Simulation summary

| Crystal | Case | Functional | Remark | ¹¹⁵In C_Q [MHz] |
|---|---|---|---|---|
| amorphous InGaZnO4 of low density (5.24 g/cm³) | In atom (bonded to 5 O at 2.10 to 2.23 Å), defect-free, quenched sample 4 | LAK on r2SCAN geometries | such values missed their lab check, which had only other elements; a learned potential made the glass | 309 |